DFT results

ScHf6TaGe16 [Cmm2], (011) face
functional: DFT (r2SCAN)
remark: on the second side of (011), next to Ge and Ta
r2SCAN dissociative adsorption energy of H2 (adjacent fragments): -0.15 eV